crystal	case	functional	remark	result
1,2,4-triazole adsorbed on amorphous SiO2 with 2.1 OSiMe3 and 2.1 OH per nm²	coverage 0.69 per nm², intact	r2SCAN+rVV10	distant slab atoms move, so it may depend on the cell's size; one small patch, and a learned potential made the glass; the surface is metastable, as it has a lower form	net charge of the adsorbed species by Bader partitioning 0.03 e; change in vacuum level on adsorption 0.01 eV
a-InGaZnO4 (low density, 5.24 g/cc)	O atom (bonded to 1 In and 2 Ga; 3.16 Å from the defect) at an O vacancy (charge +2; the missing O was bonded to 2 Ga and 1 Zn; nearest metals Ga at 2.2 Å, Zn at 2.3 Å, Ga at 2.6 Å, Zn at 3.0 Å and Ga at 3.3 Å)	LAK on r2SCAN geometries	such values missed their lab check; a learned potential made the glass; the structure isn't a minimum in HSE06; includes a lasting rearrangement of the glass	oxygen-17 quadrupolar coupling C_Q 6.03 MHz